DFT results

We ran r2SCAN with HSE06 band edges on a native Si interstitial in hexagonal BaSi4O9 (#188) (Δμ at the growth limit of lowest defect ΔHf) and found that its formation energy with Fermi level in mid gap is 3.99 eV.